LaYIn2O6 (P3m1), at 9 GPa | DFT-PBEsol | calculated direct gap E_g,dir 1.950 eV
IrNi3CuAl5 (P4mm) | SevenNet-0 (machine-learned potential) | compression modulus 158 GPa